DFT results

1. CuAl2 (space group I4/mcm), O-O pair (interstitial O), θ phase structure, 96-site supercell, 4.42 Å apart, sharing no host neighbours, each O beside 4 Al: r²SCAN V$_{rel}$(pair) − ΣV_rel(isolated defects) 0.1 Å^3, maximum host-atom displacement 0.30 angstrom, minimum O-Al distance 1.90 angstrom
2. substitutional hydrogen on an oxygen site (H_O) in amorphous InGaZnO$_{4}$, defect of charge 0, H–Ga/In/In bond distances 1.77/1.84/2.44 Å, distance from H to the closest O atom 2.32 Å: r²SCAN (remark: a learned potential made the glass) Bader net charge on hydrogen -0.52 e
3. the gas-phase dissociative ionization e⁻ + RhMe(CO) → RhMe⁺ + CO + 2 e⁻: PBE0-D3(BJ)//ωB97X-D3(BJ) (remark: not checked against measurements) thermodynamic threshold energy at 0 K 10.03 eV
4. lithium- and tantalum-codoped wurtzite AlN, with 4.17% and 4.17% of cation sites occupied, respectively, fully relaxed Al$_{44}$Li$_{2}$Ta$_{2}$N$_{48}$ supercell, one special quasi-random structure: HSE06 c-axis longitudinal speed of sound under open-circuit conditions 9.89 km/s
5. gas-phase reaction BiH2(NHtBu) → BiH + tBuNH2: ωB97M-V//PBE0-D3(BJ) (remark: not checked against measurements; the products need a change of spin) ΔH^‡(298 K), single step 146.6 kJ mol⁻¹, one-step Gibbs energy of the transition state relative to the reactants at 298 K and 1 bar 147 kJ mol⁻¹, one-step Gibbs energy of the transition state relative to the reactants at 500 K and 1 bar 147 kJ mol⁻¹, one-step Gibbs energy of the transition state relative to the reactants at 700 K and 1 bar 148 kJ mol⁻¹
6. (2×2)-O/Ru(0001) with 1/4 ML of O at hcp sites, tetrakis(dimethylamido)hafnium adsorbed, 1.01 nm² periodic slab, gas held at 10 Pa: transition-state theory on rev-vdW-DF2//r2SCAN+rVV10 (remark: not checked against measurements; crowded by its periodic images) log10 θ$_{mol}$,eq (fractional, non-reactive) at 250 °C 0.0
7. aqueous reaction H2O + [Si(OH)3(OB(OH)3)]⁻ → [B(OH)4]⁻ + Si(OH)4, pure water as a continuum only, non-dissociated solutes at 1 mol/L: ωB97M-V/SMD//B3LYP-D4 (remark: checked against only a few measurements) Gibbs free energy of reaction at 25 °C 11.2 kJ mol⁻¹, reaction electronic energy 32.0 kJ mol⁻¹
8. BN (space group F-43m), Y on B's site at the coherent twin boundary on (111), a rotation twin, charge 0: PBEsol on r2SCAN geometries (remark: not checked against measurements) segregation energy at the site closest to the fault plane (negative = bound) -0.136 eV, ΔE$_{seg}$ (most favorable site near the fault, negative = segregation favored) -0.740 eV
9. pristine Ir(111), Cl atom (in AlCl2; bonded to Al, and to Ir of the surface) of the adsorbed product of the step AlCl3 → AlCl2* + Cl*, θ = 0.98 nm⁻²: r2SCAN ΔSCF on r2SCAN+rVV10 geometries (remark: its lab check passed, but had no case like this; the product may have lower forms) Cl 2p3/2 XPS peak position on a Fermi-referenced binding-energy scale calibrated with one measured line 198.44 eV
10. decomposition of chemisorbed or physisorbed SiHF to surface-bound SiF and H on Co/Si-terminated CoSi(100): harmonic transition-state theory on r2SCAN+rVV10//rev-vdW-DF2 (remark: the same calculation in rev-vdW-DF2 missed its lab check on barriers; the slab's lower magnetic state isn't used) log₁₀ of the forward rate constant k$_{f}$ (s⁻¹) at 200 °C 10.4, log₁₀ of the forward rate constant k$_{f}$ (s⁻¹) at 300 °C 11.0, log₁₀ of the forward rate constant k$_{f}$ (s⁻¹) at 400 °C 11.3, base-10 logarithm of the per-site reverse rate constant in s⁻¹ at 300 °C and unit coverages 13.1
11. a-HfO$_{2}$ functionalized with OH at 6.7 groups/nm², surface O atom (bonded to 2 H and Hf; donating an H bond to O; 1.1 Å below the adsorbate-free surface's top heavy atom) beside reacted MoOCl4 (split into Cl3MoO (on O) and Cl (on Hf)), θ = 0.84 nm⁻²: r2SCAN ΔSCF on r2SCAN+rVV10 geometries (remark: its lab check passed, but had no case like this; one small patch, and a learned potential made the glass; other products may be lower) BE(O 1s) relative to E$_{vac}$ of the surface prior to adsorption (single-line experimental calibration) 538.41 eV, XPS chemical shift of O 1s from the substrate component 4.06 eV, O 1s BE shift from the substrate line (initial-state part only) 2.31 eV, O 1s core-level shift from the substrate line (final-state part only) 1.75 eV
12. bare Si(100), with buckled dimers (p(2×2)), surface Si atom (bonded to 2 Si, and to Cl and Nb of the adsorbate; 0.2 Å above the adsorbate-free surface's top heavy atom) beside reacted NbCl5 (split into Cl2Nb (on Si) and 3 × Cl (on Si)), coverage 0.85 per nm²: r2SCAN ΔSCF on r2SCAN+rVV10 geometries (remark: its lab check passed, but had no case like this; other products may be lower) BE(Si 2p3/2) relative to E$_{vac}$ of the surface prior to adsorption (single-line experimental calibration) 104.87 eV, XPS chemical shift of Si 2p3/2 from the substrate component 0.62 eV, Si 2p3/2 BE shift from the substrate line (initial-state part only) 0.51 eV, Si 2p3/2 core-level shift from the substrate line (final-state part only) 0.11 eV
13. solid Ir(C6H8)(C5H4Me) (C6H8 has SMILES C1=CCCC=C1), molecular solid, P21/c, 4 f.u. per primitive cell: rev-vdW-DF2 density ρ 2.431 g cm⁻³, unique-axis lattice constant 27.185 angstrom, lowest non-acoustic phonon frequency at the Gamma point 18 cm⁻¹
14. indium mononitride, As-on-In substitution, +2 charge state, 1 × 10²⁰ defects per cm³, excluding phonon scattering by free carriers: PBEsol (partly with r2SCAN force constants) + T-matrix and Boltzmann transport (remark: the same calculation in r2SCAN missed its lab check on dopants that give free carriers; the defect's scattering is probably a little low; the host's gap nearly or wholly closes in this functional) κ$_{L}$ (⊥ c, 300 K) 60.3 W m-1 K-1, lattice contribution to the thermal conductivity in the c direction at room temperature 62.9 W m-1 K-1
15. rutile germanium(IV) oxide (space group P4$_{2}$/mnm), Al-on-Ge substitution, charge 0, spin 1/2, about Cs symmetry, nucleus: O with 2 Ge at 1.85 to 1.87 Å and 1 Al at 1.91 Å, 2.66 Å from the atom with the most spin, mean of 2 alike: HSE06 isotropic ¹⁷O hyperfine constant A$_{iso}$ -5.94 MHz, axial component of the ¹⁷O hyperfine tensor, (A∥ − A$_{iso}$)/2 -6.61 MHz, ¹⁷O quadrupolar coupling constant C$_{Q}$ 6.72 MHz, η 0.36, Voronoi atomic spin population ρ 0.035 electrons, local s-channel spin population (PAW-sphere projection) 0.001 electrons
16. non-crystalline In–Ga–Zn oxide with [In]:[Ga]:[Zn] = 1:3:2, O atom (neighbours Ga at 1.77 Å (which has 3 O), Ga at 1.86 Å (4 O); 2.76 Å from the defect) at an O vacancy (charge +1; the missing O was bonded to 2 Ga and 1 Zn; nearest metals Ga at 1.9 Å, Zn at 2.0 Å, Ga at 2.2 Å, Ga at 3.7 Å and Zn at 3.9 Å): r²SCAN (remark: not checked against measurements; a learned potential made the glass; this form is never the stable one in HSE06) ¹⁷O isotropic hyperfine coupling constant -32.8 MHz, smallest-magnitude principal value of the ¹⁷O hyperfine tensor -22.7 MHz, ¹⁷O HFC tensor principal value of intermediate magnitude -23.5 MHz, ¹⁷O hyperfine principal value (largest in magnitude) -52.3 MHz
17. substitutional Ga at a top-layer Al site of the Al-terminated Al$_{3}$Ti(110) surface: BEEF-vdW on rescaled rev-vdW-DF2 geometries (remark: the same calculation in rev-vdW-DF2 missed its lab check on pure metals) E$_{form}$(Ga_Al) with respect to GaH$_{3}$(g) − 3/2 H$_{2}$(g) and solid Al -1.61 eV, segregation energy relative to the equivalent site 5.4 Å below the surface (negative if this site is favored) -0.34 eV
18. an isolated pair of neutral Ge and Pt atoms, lowest electronic state found, relative to the separate atoms: scalar-relativistic PBE0 (remark: not checked against measurements) E$_{int}$ at R = 0.35 Å 8594.0 eV, E$_{int}$ at R = 0.4 Å 5877.6 eV, E$_{int}$ at R = 0.45 Å 4147.8 eV, E$_{int}$ at R = 0.5 Å 2972.8 eV, E$_{int}$ at R = 0.6 Å 1554.2 eV, E$_{int}$ at R = 0.7 Å 862.4 eV
19. gas-phase protolysis Pt(MeCp)(CH3)3 + HCl → Pt(MeCp)(CH3)2Cl + CH4: ωB97X-D3(BJ) reacting Pt-C bond length in reactant 1 2.05 angstrom, MBO of the reacting Pt–C bond in reactant 1 0.95, Hirshfeld charge of Pt in the first reactant 0.49 e, internuclear distance of the reacting H–Cl bond in the second reactant 1.28 angstrom, Mayer bond order in reactant 2 of the H–Cl bond involved in the reaction 0.99
20. gaseous W(NH2)3⁺, triplet, cation of: triamidotungsten: PBE0-D3(BJ)//ωB97X-D3(BJ) (remark: a ground state's spin is unsure) ΔE$_{elec}$(singlet − triplet) 0.27 eV
21. bare W(100), one impact of a neutral 15 eV He atom, incident along the normal, on a line that passes 1.45 Å from W at the top and 1.70 Å from W at the top, slab at 0 K, depths below the host's highest atom, negative above it: r2SCAN molecular dynamics (remark: one trajectory, not a mean) ΔE$_{pot}$ at 17 fs 13.53 eV, ΔE$_{pot}$ at 18.9 fs 10.27 eV, ΔE$_{pot}$ at 27.5 fs 4.00 eV, ΔE$_{pot}$ at 33.5 fs 1.87 eV, ΔE$_{pot}$ at 41.7 fs 0.99 eV, ΔE$_{pot}$ at 47 fs 1.19 eV
22. non-crystalline In–Ga–Zn oxide with [In]:[Ga]:[Zn] = 3:1:1, O atom (bonded to 3 In and 1 Zn; 3.25 Å from the defect) at an O vacancy holding one H (charge -1; as H on metal; the missing O was bonded to 2 In and 1 Zn; nearest metals Ga at 1.1 Å, Zn at 1.8 Å, Zn at 2.0 Å, In at 3.3 Å and Zn at 3.4 Å): LAK on r2SCAN geometries (remark: such values missed their lab check; a learned potential made the glass; it may ionize in a larger cell; metals trap two of the electrons, and in HSE06 such forms are almost never as stable as charge +1; the sign means little, as η is near 1) C_Q (e²qQ/h) of ¹⁷O -1.18 MHz
23. amorphous In-Zn mixed oxide with a molar In-to-Zn ratio of 5:1, O atom (neighbours In at 2.15 Å (which has 5 O), In at 2.19 Å (5 O), In at 2.23 Å (5 O), In at 2.62 Å (5 O); 1.94 Å from the defect) at an O vacancy (charge 0; the missing O was bonded to 4 In; nearest metals In at 2.0 Å, In at 2.1 Å, In at 2.3 Å, In at 2.4 Å and In at 3.5 Å): HSE06 ΔSCF on r2SCAN geometries (remark: not checked against measurements; a learned potential made the glass; it may ionize in a larger cell) O 1s chemical shift in binding energy, referenced to the average of all O sites in the defect-free film 0.15 eV
24. (10$\bar{1}$0)-plane 180° domain wall of wz-ZnO, zigzag inversion domain boundary of IDB* type, (0001) biaxial strain of -3%: LDA on r2SCAN+rVV10 geometries (remark: not checked against measurements) domain wall formation energy per unit area 228.5 mJ/m², domain-wall migration barrier per unit area 387.8 mJ/m²
25. the gas-phase dissociation Fe(CO)3(NH3) → Fe(CO)2(NH3) + CO: B2GP-PLYP-D3(BJ)//ωB97X-D3(BJ) (remark: not checked against measurements; spin-contaminated) bond strength (BDE, 0 K) 1.98 eV
26. aluminium nitride, Ru-on-Al substitution, total spin moment of 0 μB in the +1 charge state and 1 μB in the 0 charge state: HSE06 (remark: from an extrapolated curve; such barriers missed their lab check, and real ones can be far lower) ΔE$_{b}$ for electron capture, q = +1 (classical, from potential energy curves along the configuration coordinate) 1.40 eV
27. SiH$_{3}$ adsorbed at the bare (100) facet of TiN, adsorbed as the whole molecule, 0.86 per square nanometre: r2SCAN+rVV10 (remark: the program warned about an electronic state) E$_{def}$(surface) 0.34 eV, molecular deformation energy on adsorption 0.33 eV, adsorbate-surface interaction energy E$_{int}$ at the adsorbed geometry -2.82 eV, nonlocal dispersion component of E$_{ads}$ -0.20 eV, ΔE$_{ZPE}$ on adsorption 0.08 eV, highest harmonic ν̃ of the adsorbate 2097 cm⁻¹
28. reaction 2 Ru(dmbd)(CO)3(g) + 3 SiH4(g) → Ru2Si3(s) + 4 CH3CCH(g) + 6 CO(g) + 8 H2(g), dmbd: 2,3-dimethylbutadiene: ωB97M-V with measured sublimation enthalpies and rev-vdW-DF2's formation energy of the solid (remark: this method missed its lab check) heat of reaction at 298 K (ΔH) 6.21 eV
29. TiBr$_{4}$ adsorbed on the Al-terminated (110) surface of γ-TiAl: detailed balance with unit sticking on optB88-vdW//rev-vdW-DF2 (remark: the same calculation in rev-vdW-DF2 missed its lab check on binding energies) log10 of the rate constant for desorption in s⁻¹ at 200 °C -7.6, log10 of the rate constant for desorption in s⁻¹ at 300 °C -3.3, log10 of the rate constant for desorption in s⁻¹ at 400 °C -0.3
30. pristine Rh(111), C atom (bonded to 3 C and Ru; C-C 1.45 to 1.51 Å, C-Ru 2.29 Å) of intact adsorbed Ru(EtCp)2, θ = 1.01 nm⁻²: r2SCAN on r2SCAN+rVV10 geometries (remark: partly dissociated, with a bond stretched by over 18%) Bader charge on C in the ground state -0.09 e, Bader charge of C with the core hole (hole charge included) -1.08 e, screening electrons gained by the adsorbate with the core hole (Bader count, which overstates charge transfer) 0.85
31. free-standing wurtzite (P6_3mc) GaN(10$\bar{1}$0) slab with 6 cation layers, under -2% biaxial strain, clean surfaces: r2SCAN+rVV10 (remark: not checked against measurements) γ$_{surf}$ (mean of both faces, relative to the equally strained crystal) 2.24 J m-2, energy relative to the bulk wurtzite (P63mc) phase without strain 391.2 meV per cation, energy of the equally strained crystal that it was cut from relative to the bulk wurtzite (P63mc) phase without strain 21.6 meV per cation, absolute vacuum-level difference between the two surfaces 0.00 eV
32. Mo(111) with adsorbed N$_{2}$H$_{4}$: rev-vdW-DF2 (remark: this method missed its lab check on binding energies) ΔG$_{ads}$ (harmonic approximation, 200 °C, 10 Pa) -0.22 eV, ΔG$_{ads}$ (harmonic approximation, 300 °C, 10 Pa) 0.03 eV, ΔG$_{ads}$ (harmonic approximation, 400 °C, 10 Pa) 0.29 eV